DFT results

C12H14N6O (space group Cc)
functional: r2SCAN+rVV10
mh at 9° to [001]: 7.3 m_0
hole effective mass at 9 degrees from the direction perpendicular to the bc plane: 23 m_0
mh* along b: 24 m_0

SrS2 (space group C2/c)
functional: r2SCAN+rVV10
effective hole mass parallel to a: 0.68 m_0
mh* along b: 1.6 m_0
effective hole mass along the ab-plane normal: 6.7 m_0

ZrMgN2 (space group I4_1/amd)
functional: DFT-r2SCAN
effective hole mass parallel to the ab plane: 0.52 m_0
effective mass of holes in the c direction: 0.92 m_0

CuErSrS3 (space group Cmcm)
functional: DFT-r2SCAN
effective hole mass parallel to a: 0.56 m_0
effective mass of holes in the c direction: 1.4 m_0
mh* along b: 2.5 m_0